Calculated properties

Task: estimate the r²SCAN+SOC result for tetragonal Zr$_2$AgAl (space group #123).
Answer: atomic volume 19.4 Å³/atom

Q: What does GGA-PBEsol give for rhombohedral Y$_2$LuAlO$_6$ (space group #148) ((10$\bar{1}$0) biaxial strain, ε = -1%)?
A: The atomic volume is 11.8 Å³/atom.

Task: estimate the r²SCAN+rVV10 result for rhombohedral HgPbF$_6$ (space group #148).
Answer: atomic volume 15.3 Å³/atom

Task: estimate the AM05 result for Y4AlGaSi4 (space group C2/m).
Answer: atomic volume 19.8 Å³/atom